compound; case; functional; remark; result
adsorbate-free Ta(110) surface; ordered monolayer of the amine C8H19N (R-NH2 → RNH2*, R = octyl), surface density 4.35 molecules per nm², 1 in each cell; rev-vdW-DF2; "this kind of calculation missed its lab check; such changes were mostly too negative"; work function change upon coating -2.80 eV
4H-SiC(0001) slab whose top Si atoms each carry one OH; ordered monolayer of the aminosilane C6H17NSi (O-H* + R-SiMe2(NMe2) → O-SiMe2R* + HNMe2, R = ethyl), surface density 2.44 molecules per nm², 1 in each cell; rev-vdW-DF2; "this kind of calculation missed its lab check; on the hexagonally stacked one of this polytype's two terraces; such changes were mostly too negative; the uncoated slab has two close forms, which differ in work function"; work function shift ΔΦ on coating (vacuum-level step, excluding band bending) -0.18 eV
bare Ru(10-10); ordered monolayer of the phosphonic acid C4H11O3P (R-PO(OH)2 → RPO3H* + ½ H2, R = butyl), 3.49 molecules per nm², 2 per cell; BEEF-vdW on rev-vdW-DF2 geometries; "this kind of calculation missed its lab check; such changes were mostly too negative"; work function change upon coating -1.20 eV
bare ZrN(100); ordered monolayer of the thiol C18H38S (R-SH → RS* + ½ H2, R = octadecyl), 3.82 molecules per nm², 2 per cell; optB88-vdW on rev-vdW-DF2 geometries; "this kind of calculation missed its lab check; such changes were mostly too negative; noisy by about 0.05 eV"; work function change upon coating 0.98 eV
adsorbate-free RuAl(110); ordered monolayer of the alkyne C8H6 (R-C≡CH → RCC* + ½ H2, R = phenyl), surface density 3.99 molecules per nm², 2 in each cell; rev-vdW-DF2; "this kind of calculation missed its lab check; r2SCAN+rVV10's magnetism here may be an artefact; such changes were mostly too negative"; work function change upon coating -1.20 eV
adsorbate-free monoclinic ZrO2(-111) surface; ordered monolayer of the carboxylic acid C12H24O3 (R-COOH → RCOO* + H*, R = 11-hydroxyundecyl, H* on a surface anion), surface density 2.25 molecules per nm², 1 in each cell; optB88-vdW on rev-vdW-DF2 geometries; "this kind of calculation missed its lab check; such changes were mostly too negative"; work function shift ΔΦ on coating (vacuum-level step, excluding band bending) -1.99 eV
clean wz-ZnO(10-10) surface; ordered monolayer of the carboxylic acid C12H24O2 (R-COOH → RCOO* + H*, R = undecyl, H* on a surface anion), surface density 3.98 molecules per nm², 2 in each cell; rev-vdW-DF2; "this kind of calculation missed its lab check; such changes were mostly too negative"; work function shift ΔΦ on coating (vacuum-level step, excluding band bending) -0.68 eV
Si(111), with one OH on each top Si atom; ordered monolayer of the aminosilane C14H16F17NSi (O-H* + R-SiMe2(NMe2) → O-SiMe2R* + HNMe2, R = 1H,1H,2H,2H-perfluorodecyl), surface density 2.23 molecules per nm², 2 in each cell; r2SCAN+rVV10 on rev-vdW-DF2 geometries; "this kind of calculation missed its lab check; such changes were mostly too negative"; work function shift ΔΦ on coating (vacuum-level step, excluding band bending) 0.53 eV